First-principles data

We ran rev-vdW-DF2 on r²SCAN+rVV10 geometries on one HCl molecule on free-standing graphene with a hexagonal pore made by removing one C6 ring (remark: r2SCAN+rVV10 missed its lab check on the few such cases measured; one such state, which may not be the lowest) and found that its energy of the dissociatively chemisorbed state relative to the isolated molecule and sheet is -4.98 eV.
When one N2 molecule on free-standing monolayer h-BN with a divacancy is calculated with r²SCAN+rVV10 (remark: r2SCAN+rVV10 missed its lab check on the few such cases measured; bonds of the sheet break open; one such state, which may not be the lowest), the energy relative to the free gas when chemisorbed is -5.34 eV.